- Si (Fd-3m), ordered alloy with B on 1 of 16 Si sites, neutral Si15B cell of symmetry F-43m, in shear on (111) along [11-2], other stresses relaxed: DFT (r2SCAN) strain energy at 21% shear strain 122.3 meV/atom, strain energy at 24.5% shear strain 160.4 meV/atom, strain energy at 28% shear strain 199.8 meV/atom, strain energy at 31.5% shear strain 240.3 meV/atom, strain energy at 35% shear strain 281.9 meV/atom, strain energy at 38.5% shear strain 323.7 meV/atom